Task: estimate the PBEsol result for a dilute V solute in Ti2Ge3Si (C2221).
Answer: solution energy of V on the Ti site -0.89 eV, solution energy of V on the Ti site at saturation 0.43 eV and volume change per V atom substituting for Ti -4.1 Å3